amorphous In-Ga mixed oxide with a molar In-to-Ga ratio of 2:1, O atom (bonded to 3 Ga at 1.79 to 1.94 Å), undefected host, quenched structure no. 7
functional: HSE06 on r2SCAN geometries
remark: such values missed their lab check; a learned potential made the glass
NQCC C_Q for ¹⁷O: 5.59 MHz

amorphous InGaZnO_x (In/Ga/Zn molar ratio 3/1/1), O atom (bonded to 1 In and 2 Ga; to 2 In and 2 Ga without the defect; 3.00 Å from the defect) at interstitial H (charge -1; as H on metal; nearest metals Zn at 1.6 Å, Ga at 1.8 Å, In at 3.1 Å, In at 3.3 Å and In at 3.3 Å)
functional: HSE06 on r2SCAN geometries
remark: such values missed their lab check; a learned potential made the glass; usually not the lowest form at this charge
NQCC C_Q for ¹⁷O: 5.75 MHz

amorphous InGaZnO_x (In/Ga/Zn molar ratio 4/2/3), O atom (bonded to 1 In, 1 Ga and 2 Zn; 3.71 Å from the defect) at interstitial H (charge +1; as a hydroxyl; nearest metals In at 2.6 Å, In at 2.7 Å, In at 2.8 Å, In at 2.9 Å and Ga at 3.1 Å)
functional: r2SCAN
remark: such values missed their lab check; a learned potential made the glass
NQCC C_Q for ¹⁷O: -2.44 MHz
ηQ: 0.27

amorphous In-Ga-Zn oxide (In:Ga:Zn = 5:1:6), O atom (bonded to 1 In and 3 Zn; 3.11 Å from the defect) at interstitial H (charge -1; as a hydroxyl; nearest metals Zn at 2.2 Å, Zn at 2.4 Å, In at 2.5 Å, Zn at 2.7 Å and In at 2.7 Å)
functional: LAK on r2SCAN geometries
remark: such values missed their lab check; a learned potential made the glass; it may ionize in a larger cell; metals trap two of the electrons, and in HSE06 such forms are almost never as stable as charge +1; the sign means little, as η is near 1
NQCC C_Q for ¹⁷O: -3.21 MHz

a-InGaZnO4 (cooling rate 3 K/ps), O atom (bonded to 2 In, 1 Ga and 1 Zn; 3.85 Å from the defect) at an O vacancy with one H 2.4 Å away (charge -1; as H on metal; the missing O was bonded to 2 Ga and 1 Zn; the metals nearest to the vacant site are Zn at 1.4 Å, Ga at 1.4 Å, Ga at 2.0 Å, Zn at 3.4 Å and Zn at 3.7 Å)
functional: LAK on r2SCAN geometries
remark: such values missed their lab check; a learned potential made the glass; it may ionize in a larger cell; metals trap two of the electrons, and in HSE06 such forms are almost never as stable as charge +1
NQCC C_Q for ¹⁷O: 1.55 MHz

amorphous In-Zn mixed oxide with a molar In-to-Zn ratio of 1:5, O atom (bonded to 1 In and 3 Zn; to 1 In and 2 Zn without the defect; 2.98 Å from the defect) at an O vacancy (charge 0; the missing O was bonded to 2 In and 2 Zn; nearest metals In at 1.7 Å, Zn at 1.9 Å, Zn at 2.1 Å, In at 2.9 Å and Zn at 3.2 Å)
functional: r2SCAN
remark: such values missed their lab check; a learned potential made the glass; it may ionize in a larger cell; the sign means little, as η is near 1
NQCC C_Q for ¹⁷O: -1.29 MHz
ηQ: 0.90

amorphous Ga-Zn mixed oxide with a molar Ga-to-Zn ratio of 2:1, O atom (neighbours Ga at 1.90 Å (which has 4 O), Ga at 1.94 Å (4 O), Zn at 2.00 Å (4 O); 1.95 Å from the defect) at an O vacancy (charge +2; the missing O was bonded to 2 Ga and 1 Zn; nearest metals Zn at 1.8 Å, Ga at 2.1 Å, Ga at 2.6 Å, Zn at 3.0 Å and Ga at 3.3 Å)
functional: HSE06 on r2SCAN geometries
remark: such values missed their lab check; a learned potential made the glass
NQCC C_Q for ¹⁷O: 5.32 MHz
ηQ: 0.76

amorphous In-Zn mixed oxide with a molar In-to-Zn ratio of 2:1, O atom (of a hydroxyl; neighbours In at 2.21 Å (which has 6 O), In at 2.30 Å (5 O), In at 2.37 Å (6 O); H at 0.970 Å; 0.97 Å from the defect) at interstitial H (charge +1; as a hydroxyl; nearest metals In at 2.6 Å, In at 2.6 Å, In at 2.9 Å, In at 3.4 Å and In at 3.5 Å)
functional: r2SCAN
remark: such values missed their lab check; a learned potential made the glass
NQCC C_Q for ¹⁷O: -6.05 MHz
ηQ: 0.77